Task: estimate the r2SCAN meta-GGA result for tetragonal ordered Ba₀.₂Ca₀.₈Au (P4/mmm).
Answer: nearest neighbours (Ca–Au) 3.09 Å and nearest neighbours (Ba–Au) 3.43 Å

Task: estimate the r2SCAN meta-GGA result for trigonal ThCoAs (P3̄m1).
Answer: nearest neighbours (Co–As) 2.36 Å, nearest neighbours (Th–Co) 3.03 Å and nearest neighbours (Th–As) 3.06 Å